First-principles data

monoclinic MoZrS$_{4}$ [No. 6], +3% biaxial strain in the (001) plane by rVV10 (remark: without LO-TO splitting) -> highest-frequency Γ mode without LO–TO splitting 359 cm⁻¹
cubic PdV$_{3}$ [No. 223], on the lattice of V3Ni by DFT-r2SCAN -> theoretical E$_{gap}$ 0.00 eV [measured: unstrained PdV3 (A15, Pm-3n): band gap = 0 eV (a metal, no gap)]